When gaseous EtCOMe⁺ (doublet, cation of: 2-butanone) is calculated with ωB97X-D3(BJ), the zero point energy (ZPE) is 3.029 eV.
When the reaction O-H* + (O)2AlEt* → (O)3Al* + C2H6 (later ligand exchange; following O-H* + AlEt3 → O-AlEt2* + C2H6 and then O-H* + O-AlEt2* → (O)2AlEt* + C2H6; the grafted Al is bonded to two O of the surface) on amorphous SiO<sub>2</sub> with 4.1 OH/nm² (surface cell area 1.45 nm²) is calculated with transition-state theory on RPBE//r2SCAN+rVV10 (remark: r2SCAN+rVV10 missed its lab check on barriers; may be largely strain; one patch of a glass that a learned potential made), the log k (base 10, s⁻¹), 100 °C is -3.6, the log k (base 10, s⁻¹), 200 °C is -0.2, the log k (base 10, s⁻¹), 300 °C is 2.0 and the log k (base 10, s⁻¹), 400 °C is 3.6.
We ran DFT-PBEsol on platinum digermanide (space group Pnnm) (r2SCAN-optimized geometry with lattice parameters c < a < b) and found that its ballistic conductance per unit area across the (001) plane is 0.423 ×10¹⁵ S/m², its ballistic conductance per unit area across the (100) plane is 0.412 ×10¹⁵ S/m², its ballistic conductance per unit area across the (010) plane is 0.511 ×10¹⁵ S/m², its ballistic conductance per unit area across the (110) plane is 0.482 ×10¹⁵ S/m², its ballistic conductance per unit area across the (101) plane is 0.426 ×10¹⁵ S/m² and its ballistic conductance per unit area across the (011) plane is 0.443 ×10¹⁵ S/m².
We ran r2SCAN + a Boltzmann size-effect model on MgIn (space group P4/mmm) ((100) top surface, current in that plane and perpendicular to [010], single crystal with fully diffuse surfaces) (remark: not checked against measurements; its bulk resistivity comes from a calculation that missed its lab check) and found that its thin-film resistivity at 295 K and 5 nm thickness is 15.1 μΩ-cm, its thin-film resistivity at 295 K and 10 nm thickness is 10.6 μΩ-cm and its thin-film resistivity at 295 K and 20 nm thickness is 8.20 μΩ-cm.
When a C atom (in C7H10Ru; bonded to H, 2 C and Ru; one of 4 alike) of the adsorbed product of the step Si-H* + Ru(EtCp)(dmpd) → Si-Ru(EtCp)* + Hdmpd (dmpd = 2,4-dimethylpentadienyl) on H-covered Si(100)-p(2×1) with all dimers doubly occupied (one H per dimer Si) (0.85 nm⁻² coverage) is calculated with r2SCAN+rVV10 (remark: the product may have lower forms), the C–H bond length is 1.08 Å, the shortest C–C bond is 1.42 Å, the longest C-C bond distance is 1.44 Å, the C–Ru bond length is 2.14 Å and the height along the surface normal, measured from the adsorbate-free slab's topmost heavy atom is 3.2 Å.
When a C atom (bonded to 3 H and C; one of 2 alike) of intact adsorbed 3-hexyne on clean (100)-oriented TiN surface (0.86 nm⁻² coverage) is calculated with RPBE ΔSCF on r2SCAN+rVV10 geometries (remark: not checked against measurements; a bond of the surface opens; the hole is probably overscreened in this small cell), the core-level C 1s binding-energy shift (relative to C bonded to 3 H and C in gaseous hexyne, after adding the adsorbate-free surface's work function) is -2.25 eV.
When the electron-impact fragmentation of FeF<sub>2</sub>(CO)<sub>3</sub> gas into the cation FeF(CO)<sub>3</sub>⁺ and the atomic anion F⁻ is calculated with r2SCAN-D4//ωB97X-D3(BJ) (remark: not checked against measurements), the 0 K thermochemical limit for the reaction is 8.31 eV.
We ran ωB97M(2)//PBE0-D3(BJ) on the gas-phase reaction W(OtBu)6 → W(OH)(OtBu)5 + Me2C=CH2 (remark: not checked against measurements) and found that its enthalpy change of the reaction at 298 K is 61.0 kJ/mol.
When the initial uptake of (benzene)(1,3-cyclohexadiene)ruthenium after the inhibitor bis(dimethylamino)dimethylsilane (100 Pa; a layer with a one-molecule gap in each cell wherever it stays) on bare Ru(0001) versus amorphous SiO2 with 4.1 OH per nm² (precursor at 10 Pa) is calculated with transition-state theory on rev-vdW-DF2//r2SCAN+rVV10 (no better than guessing on published processes) (remark: this method missed its lab check on sticking probabilities; first steps on ideal surfaces, not a film's selectivity; one patch of a glass that a learned potential made; the limits are for a further step that takes 1 s or no time; the slab has a lower form; this approach missed its lab check on selectivity; uptake on Ru(0001) may be too high; uptake on SiO2 is rough), the lower bound on log10(r<sub>uptake</sub> on Ru(0001) / r<sub>uptake</sub> on SiO<sub>2</sub>) at 250 °C is 17.7 and the upper limit of log10(R_Ru(0001)/R_SiO<sub>2</sub>) for uptake at 250 °C is 19.2.
We ran B2GP-PLYP-D3(BJ)//ωB97X-D3(BJ) on gaseous WCl5(PMe3) (name: pentachloro(trimethylphosphine)tungsten) (remark: not checked against measurements) and found that its IE_v is 7.66 eV, its adiabatic ionization energy is 7.53 eV, its electron affinity at the fixed neutral geometry is 2.69 eV, its adiabatic electron affinity is 2.99 eV and its E(neutral) − E(anion) at the anion's equilibrium geometry is 3.24 eV.
We ran r2SCAN-D4//ωB97X-D3(BJ) on the gas-phase ion-pair formation e⁻ + Mo(NtBu)2(OH) → Mo(NtBu)(OH)⁻ + NtBu⁺ (rearranged) + e⁻ (remark: not checked against measurements) and found that its 0 K thermochemical limit for the reaction is 9.77 eV.
We ran TASK on O-vacancy defect near the interface of an amorphous Al<sub>2</sub>O<sub>3</sub> film on amorphous InGa<sub>3</sub>Zn<sub>2</sub>O<sub>8</sub> (within non-crystalline InGa<sub>3</sub>Zn<sub>2</sub>O<sub>8</sub>, 4.9 Å from interface no. 1) (remark: one site in one model; the glass itself may hold the carrier; a lower structure may be missing; the same calculation in HSE06 missed its lab check) and found that its E<sub>t</sub> − E<sub>v</sub> (+2/0), a-InGa<sub>3</sub>Zn<sub>2</sub>O<sub>8</sub> is 2.02 eV.
We ran r2SCAN+rVV10 on NbF<sub>5</sub>/Cu(111), clean surface (undissociated, 1.14 molecules/nm²) and found that its energy cost of deforming the surface to its adsorbed geometry is 0.01 eV, its adsorbate contribution to the deformation energy is 0.43 eV, its ΔE<sub>int</sub> of the deformed adsorbate and slab is -1.01 eV, its dispersion component of the adsorption energy from the nonlocal correlation functional is -0.38 eV, its zero-point energy change upon adsorption (ΔZPE) is -0.02 eV and its ω<sub>max</sub> of the adsorbate (harmonic) is 702 cm-1.
We ran DFT (r2SCAN) on substitutional Sc on the Zn site at the (11-20) prismatic stacking fault in zinc oxide (space group P6<sub>3</sub>mc) (1/2[1-101] translation, in the +1 charge state) and found that its Bader charge of Sc at the site nearest the fault plane is 2.03 e, its nearest-neighbour distance of Sc at the site closest to the fault plane is 1.983 Å, its Q<sub>Bader</sub>(Sc), far from the fault is 2.03 e and its distance between Sc and its closest neighboring atom, far from the fault is 1.987 Å.
We ran DFT-PBEsol on wurtzite AlN with Dy on 33.3% of the cation sites (stress-free, one quasi-random Al32Dy16N48 cell, uniform polarization reversal through the layered hexagonal structure) (remark: not checked against measurements) and found that its polarization switching barrier is 184.3 meV per formula unit, its reaction energy of polarization switching, E<sub>final</sub> − E<sub>initial</sub>, without dopant rearrangement is 1.9 meV per formula unit and its ½ΔP on switching, c-axis component is 106.5 μC/cm2.
When interstitial C next to interstitial F in 4H-SiC (space group P63mc) (4H polytype, charge -2, spin 1/2, about Cs symmetry, nucleus: Si with 4 C at 1.80 to 1.93 Å and 1 F at 1.91 Å, 1.8 Å from the atom with the most spin, mean of 2 alike) is calculated with r2SCAN on HSE06 geometries (remark: the isotropic part lacks core polarization), the ²⁹Si Fermi contact term is -30.1 MHz and the A<sub>dip</sub>(²⁹Si) (A∥ = A<sub>iso</sub> + 2A_dip) is -3.95 MHz.